Calculated properties

## Mn3SnN in R-3m, No. 166, +1.5% biaxial strain in the (0001) plane
GGA-PBE results
lattice parameter along the a axis: 5.647 angstrom
c: 7.024 angstrom
density ρ: 7.641 g/cm³
average nearest-neighbor distance ⟨dNN⟩: 2.170 angstrom
shortest center-to-vertex distance in the Sn coordination polyhedron: 2.823 angstrom
maximum distance from Sn to its first-shell neighbors: 2.853 angstrom

## Ga2SeS in P-3m1
PET-OMAD-S+D3(BJ) (machine-learned potential) results
formation energy per atom: -0.6 eV atom⁻¹

## ScGaAl2N4 in P-42m, No. 111
LDA results
effective mass of electrons: 0.90 m_e

## Tl2Ga2Se3Te in P3m1, No. 156
PBE+D3 results
remark: doubtful: it includes the strain energy of another functional's geometry
formation energy per atom: -0.3 eV atom⁻¹

## Sc2MnS4Cl2 in I4/mmm, No. 139, +2.25% shear strain between [110] and [001]
r2SCAN+rVV10 results
remark: doubtful: the average over energy may be far from the value at the Fermi level itself, and can even change the other way
spin polarization near the Fermi level: 98.28 %

## Hf2V3N5 in R-3m, No. 166, +1.6% biaxial strain in the (0001) plane, other dimensions held
GGA-PBEsol results
remark: doubtful
total energy per atom referenced to zero strain: 10.32 meV/atom

## Te4Se5 in P1, P1 order with 67% unlike pairs
GGA-PBE results
remark: doubtful: it includes the strain energy of another functional's geometry
ΔE relative to the P1 ordered structure (89% unlike pairs): 11.32 meV/atom

## ordered MoS0.75Se1.25 in P3m1, No. 156, +0.8% biaxial strain in the (0001) plane
GFN1-xTB (tight binding) results
remark: doubtful: it relaxed to a cell whose proportions differ from the given one's by over 8%
computed Eg: 0.4 eV

## ordered In0.5Ga0.5N in P3m1, No. 156, +1% uniaxial strain along [0001], other dimensions held
revPBE results
remark: doubtful: the gap is so narrow that the bands may be inverted
direction-averaged hole mass mh (harmonic mean): 0.152 m_e

## magnesium monoxide
r2SCAN+rVV10 results
effective mass of electrons: 0.37 m_e

## Sc2InAlO6 in R3, No. 146, -2% biaxial strain in the (0001) plane
GGA-PBE results
lattice parameter along the a axis: 5.162 angstrom
c: 14.41 angstrom
density ρ: 4.909 g/cm³
average nearest-neighbor distance ⟨dNN⟩: 1.976 angstrom
shortest center-to-vertex distance in the Al coordination polyhedron: 1.896 angstrom
maximum distance from Al to its first-shell neighbors: 1.991 angstrom

## ordered GaSb0.75As0.25 in Cm, No. 8
GGA-PBE results
V/N: 28 A^3/atom